| Formula | Symmetry | System | Method | Calculated smallest direct gap [eV] | Hole mass (harmonic mean over directions) [m_e] |
|---|---|---|---|---|---|
| monoclinic CBr₄ | C2/c | at 2 GPa | HSE06+D3(BJ) | 3.927 | 3.708 |